Simulation summary

| Crystal | Case | Functional | Remark | Result |
|---|---|---|---|---|
| Al(CH3)2F/Ni2Al3(10-11) (Al-terminated) | - | rev-vdW-DF2 | - | shortest adsorbate-surface Al-Al bond length 2.66 Å; d_min(F–Al), adsorbate F to surface Al 1.82 Å; longest Al-C bond length in the adsorbate 1.98 Å; Al-F bond length of the adsorbed species 1.90 Å |
| Al(CH3)2Cl adsorbed on Al-terminated Al3Ti(110) precovered with 17.1 Al per nm² | 1.4 nm² cell | rev-vdW-DF2 | - | shortest adsorbate-surface Al-Al bond length 2.71 Å; d_min(Cl–Al), adsorbate Cl to surface Al 2.37 Å; Al-C bond length of the adsorbed species 1.97 Å; Al-Cl bond length of the adsorbed species 2.35 Å |
| AlH(EtCp) adsorbed on Al-terminated NiAl(100) | - | rev-vdW-DF2 | an adsorbate's ring lies on the surface, and has nearly left its metal; some starts fell apart, so it may be short-lived | shortest adsorbate-surface Al-Al bond length 2.51 Å; d_min(C–Al), adsorbate C to surface Al 2.04 Å; d_min(H–Al), adsorbate H to surface Al 1.73 Å; maximum C–C bond distance in the adsorbate 1.57 Å; Al-C bond length of the adsorbed species 1.99 Å; Al-H bond length of the adsorbed species 1.78 Å |